- SnPTe3 (P21/c): DFT-r2SCAN (remark: doubtful: it includes the strain energy of another functional's geometry) formation enthalpy -0.03 eV atom⁻¹
- tetragonal Al3CuPt (I4mm): PET-OMat-S (machine-learned potential) formation enthalpy -0.42 eV atom⁻¹
- MnTa2O6 (P42/mnm): DFT-PBE (remark: doubtful: it includes the strain energy of another functional's geometry) formation enthalpy -2.67 eV atom⁻¹
- Co3Ni3Sb2 (P4mm): PET-OMat-S (machine-learned potential) formation enthalpy -0.04 eV atom⁻¹
- tetragonal Al2CoRu (P4/mmm): PET-OMat-S (machine-learned potential) formation enthalpy -0.61 eV atom⁻¹
- Cd2CoReO6 (P21/c): PBE+U formation enthalpy -1.59 eV atom⁻¹
- Na6CTe (P-6m2): DFT-PBE formation enthalpy 0.18 eV atom⁻¹
- tetragonal BiNaSSe (I4_1md): PET-OMAD-S+D3(BJ) (machine-learned potential) formation enthalpy -0.79 eV atom⁻¹
- rhombohedral Ni4Pd3 (R-3m), FM: DFT-PBE formation enthalpy 0.07 eV atom⁻¹
- HfTiVN3 (P-3m1), P-3m1 order with 0% unlike pairs: DFT-r2SCAN formation enthalpy -1.68 eV atom⁻¹
- orthorhombic lanthanum oxide (La2O3) (Pnma): DFT (LDA) (remark: doubtful: it includes the strain energy of another functional's geometry) formation enthalpy -3.70 eV atom⁻¹ [experiment: La2O3 (A-type, P-3m1): formation enthalpy -1793.7 kJ/mol (298 K)]
- trigonal Pb7Si (P3m1): DFT-PBEsol formation enthalpy 0.40 eV atom⁻¹